DFT results

* ZnIn2 (space group Fm-3m): GGA-PBEsol incompressibility 50 GPa
* VWFe (space group P4/nmm): MACE-MPA-0 (machine-learned potential) incompressibility 247 GPa
* Sc₃BiSe₂ (space group Immm): PET-OMAD-S (machine-learned potential) incompressibility 75 GPa
* Pd₆Au₅Ag (space group P2/m): EAM (force field) incompressibility 173 GPa
* HfZr₂C₂ (space group Immm): SevenNet-0 (machine-learned potential) incompressibility 161 GPa
* Ag₂HgSnS₂Te₂ (space group C2): PET-MAD-S 1.6 (machine-learned potential) incompressibility 43 GPa
* Nb₈CuNi₃In₁₂ (space group R3̄m): PET-OMat-S (machine-learned potential) incompressibility 123 GPa
* Zr₃NbFe₂ (space group P4/mmm): GGA-PBEsol incompressibility 155 GPa
* Na₂MgZrSeS₃ (space group P1): PET-OMAD-S (machine-learned potential) incompressibility 49 GPa
* Nb₂Ge₃ (space group C2/m): PET-OMat-S (machine-learned potential) incompressibility 130 GPa
* Gd4SnPTe2 (space group Imma), C2/m order with 62% unlike pairs: GGA-PBEsol incompressibility 63 GPa
* ScLi4Sn (space group F-43m): SevenNet-0 (machine-learned potential) incompressibility 41 GPa